{"formula": "chromium neptunium chloride CrNpCl₆", "sg": "C2/m, no. 12", "case": "237Np Mössbauer spectrum", "xc": "r²SCAN+rVV10", "δIS (Np, rel. to NpAl₂) [mm/s]": 25}
{"formula": "ScTiCu₄Zn₂ intermetallic", "sg": "P4/mmm, no. 123", "xc": "DFT-r2SCAN", "elastic tensor component C11 [GPa]": 226, "elastic tensor component C12 [GPa]": 45.3, "elastic tensor component C13 [GPa]": 107, "elastic tensor component C33 [GPa]": 168, "elastic tensor component C44 [GPa]": 74.2, "elastic tensor component C66 [GPa]": 19.3}
{"formula": "MnAu₄Al₂ intermetallic", "sg": "I4/mmm, no. 139", "xc": "DFT-r2SCAN", "bulk resistivity times mean free path along the axis where the product is largest [×10⁻¹⁶ Ω m²]": 13.9}
{"formula": "tin(II) bromide iodide (SnIBr)", "sg": "P3m1, no. 156", "xc": "r²SCAN+rVV10", "calculated electronic band gap [eV]": 2.17}
{"formula": "Pd₂InSn₂ intermetallic", "sg": "Pmmn, no. 59", "xc": "DFT-r2SCAN", "reflectivity at 450 nm [%]": 63, "reflectivity at 550 nm [%]": 65, "reflectivity at 633 nm [%]": 67, "reflectivity at 650 nm [%]": 66}
{"formula": "potassium strontium lead oxide K₂SrPbO₄", "sg": "P2/m, no. 10", "xc": "DFT-r2SCAN", "distance to the convex hull [meV atom⁻¹]": 12, "E_coh per atom [eV per atom]": 3.99, "crystal density [g cm⁻³]": 5.38, "formation energy per atom including spin-orbit coupling [eV per atom]": -1.753}
{"formula": "RbTlUBr6", "sg": "P-31c", "xc": "r²SCAN+U", "on-site magnetic moment m_U [μ_B]": 1.97}
{"formula": "tantalum cobalt phosphide Ta₂Co₁₂P₇", "sg": "P6̄, no. 174", "xc": "DFT-r2SCAN", "abs(m_spin) on Ta (SOC) [μ_B]": 0.22, "net spin moment μS from a spin-orbit calculation [μB per formula unit]": 9.18}
{"formula": "La₅YIn₆ intermetallic", "sg": "Immm, no. 71", "xc": "DFT-r2SCAN", "reflectivity at 450 nm [%]": 59, "reflectivity at 550 nm [%]": 61, "reflectivity at 633 nm [%]": 59, "reflectivity at 650 nm [%]": 59}
{"formula": "calcium bismuth sulfide CaBi₂S₄", "sg": "Cmcm, no. 63", "xc": "r²SCAN shifted to the HSE06 gap+SOC", "refractive index along the a axis at 589 nm": 4.35, "index of refraction along b at a wavelength of 589 nm": 4.40, "RI at 589 nm (along c)": 4.04}
{"formula": "In₃IBr₂", "sg": "I4/mmm, no. 139", "xc": "r²SCAN+rVV10", "formation energy per atom [eV per atom]": -0.59}
{"formula": "Nb₂Ni₂Sn intermetallic", "sg": "Cmmm, no. 65", "xc": "DFT-r2SCAN", "average Bader volume of Nb [Å3]": 14.9, "average Bader volume of Ni [Å3]": 13.3, "average Bader volume of Sn [Å3]": 20.9}